Task: estimate the PBEsol result for Fe substituting for Ni in TiNiCuZn (P4mm) (25% Fe).
Answer: density of states within about 0.4 eV of the Fermi level 0.730 states/eV per atom

Q: What does PBE give for Nb2CaSrO6 (No. 99)?
A: The density of states within about 0.4 eV of the Fermi level is 0.254 states/eV per atom.

Q: What does PBE+D4 give for CuSr2O2Br2 (No. 139)?
A: The density of states within about 0.4 eV of the Fermi level is 0.131 states/eV per atom.

Q: What does r2SCAN+rVV10 give for neutral oxygen at an interstitial site in Mo3TaS8 (No. 25) (24-atom supercell)?
A: The density of states within about 0.4 eV of the Fermi level is 0.206 states/eV per atom.